DFT results

Compound  Symmetry  Case  Method  Remark  Result
tetragonal ordered Ga0.5Al0.5Sb  P-4m2  Si interstitial (Si_i), ordered alloy  r2SCAN+rVV10  the spin is unsure; a lower state may be missing  number of unpaired electrons (q = +2) 0.0; number of unpaired electrons (q = 0) 0.0; number of unpaired electrons (q = -1) 1; m_loc(Si), q = -1, PAW-sphere projection 0.10 μ_B
alpha-quartz germanium oxide  -  Ag interstitial (Ag_i)  r2SCAN  the spin is unsure; a lower state may be missing  number of unpaired electrons (q = +2) 1; number of unpaired electrons (q = +1) 0.0; m_loc(Ag), q = +2, PAW-sphere projection 0.49 μ_B